| formula | symmetry | system | method | result | experiment |
|---|---|---|---|---|---|
| FeAl3O6 | R3, rhombohedral | - | r2SCAN+U, from the elastic constants | polycrystalline longitudinal sound velocity 9.96 km/s; polycrystalline transverse sound velocity 5.67 km/s; Debye temperature θD calculated from elastic constants 902 K | - |
| LiGeBO3 | P-1 | - | r²SCAN | total magnetic moment per atom 0.00 Bohr magnetons per atom | - |
| LaPt6B4 | P6/mmm | - | LDA | V/N 15.0 A^3/atom | - |
| As4S4·2H2O | P1, triclinic | - | r2SCAN+D4 | E_f -0.51 eV/atom | - |
| MnP-type VS | - | - | PBE | bulk modulus K 147 GPa | - |
| SrY2BeO5 | I4/mcm, tetragonal | temperature: 2400 | PET-MAD, by classical dynamics at 300 K | αL(300 K) from MD with a universal MLIP 13.6 ppm/K | - |
| VMoF6 | Fm-3m, cubic | - | r2SCAN+U | calculated band gap 1.65 eV | - |
| Th6O6Te5Cl2 | I4mm, tetragonal | - | r2SCANh | band gap calculated with the r2SCANh hybrid functional 0.90 eV | - |
| KTiF4 | Cmcm, orthorhombic | - | r2SCAN+rVV10 | E_f -3.54 eV/atom | - |
| TlFeF6 | R-3, rhombohedral | - | PBE0 | E_f -2.27 eV/atom | - |
| β-tridymite-type BeF2 | - | - | PBE | calculated band gap 7.73 eV | - |
| ZnSnN2 | Pmc2_1, orthorhombic | - | r²SCAN | total magnetic moment per atom 0.00 Bohr magnetons per atom | - |
| Eu2BiAs | R-3m, rhombohedral | - | r²SCAN | V/N 31.7 A^3/atom | - |
| Li4MoO5 | I4, tetragonal | - | r2SCANh | total magnetic moment per atom 0.00 Bohr magnetons per atom | - |
| LiNiSn | P6_3/mmc, hexagonal | - | r²SCAN | E_f -0.21 eV/atom | - |
| RbCrCl3 | C2/c | - | r2SCAN+U | calculated band gap 1.66 eV | - |
| NaCl | P-1, triclinic | - | r²SCAN | calculated band gap 5.60 eV | NaCl (Fm-3m): band gap = 8.6 eV (298 K) |
| Na2US3 | C2/m | - | r2SCAN+rVV10 | E_f -1.69 eV/atom | - |
| Ba2SrPb2O7 | Cmc2_1, orthorhombic | start: r²SCAN | G0W0 from r2SCAN | smallest vertical quasi-particle gap at the G₀W₀ level with an r²SCAN reference 2.09 eV; ΔEg (direct minus fundamental, G0W0 from r²SCAN) 0.02 eV | - |
| antiperovskite Mn3NiN | Pm-3m | - | PBEsol | lowest principal resistivity ρ_min at 300 K (phonon scattering only) 143.59 μΩ-cm; magnitude of the mean spin polarization P of the phonon-limited conductivity 0.0 %; largest phonon-limited transport spin polarisation along any direction 0.0 % | - |
| Ba2Ag2NiO2S2 | I4/mmm, tetragonal | - | r²SCAN | density 6.38 g/cm3; energy above the convex hull of competing phases 153 meV/atom; cohesive energy (E_coh) 4.37 eV/atom | - |
| Cs2Te | Fm-3m, cubic | - | r2SCAN+rVV10 | total magnetic moment per atom 0.00 Bohr magnetons per atom | - |
| TiNi6Sb | P4/mmm, tetragonal | - | r²SCAN | V/N 12.0 A^3/atom | - |
| Cs2CrCl4F2 | C2/m, monoclinic | - | r2SCAN+U+rVV10 | calculated band gap 0.62 eV | - |
| Hg3S2I2 | Imma, orthorhombic | - | HSEsol | E_f -0.33 eV/atom | - |
| RbZrAsS | R3m | - | HSE06 | V/N 26.0 A^3/atom | - |
| ScAl2Cr3S8 | R-3m, rhombohedral | - | r²SCAN | maximum atomic magnetic moment μ_max 3.18 Bohr magnetons; μ_0M_s 0.47 T; magnitude of the spin polarization at the Fermi level 78 %; energy gain of the FM state over the most stable alternative spin configuration 9 meV per magnetic atom | - |
| NaCuSe | P6_3/mmc, hexagonal | gap: HSE06, wavelength: 808, thickness: 500 | r²SCAN | calculated Kane energy at the minimum direct band gap 4.02 eV | - |
| MnTaN2 | Cmcm, orthorhombic | - | r²SCAN | maximum atomic magnetic moment μ_max 3.35 Bohr magnetons; μ_0M_s 0.00 T; magnitude of the spin polarization at the Fermi level 0.0 %; energy gain of the FM state over the most stable alternative spin configuration -6 meV per magnetic atom | - |
| rhombohedral BiAlO3 | R3c, rhombohedral | - | DD-r2SCANH with spin-orbit coupling | minimum direct energy gap less the fundamental gap with the dielectric-dependent hybrid DD-r²SCANH 0.02 eV | - |
| BaNi2Sb4 | I4/mmm, tetragonal | - | r²SCAN | V/N 27.7 A^3/atom | - |
| KY2FeS5 | P3m1, trigonal | - | r²SCAN | energy gain of the FM state over the most stable alternative spin configuration -327 meV per magnetic atom | - |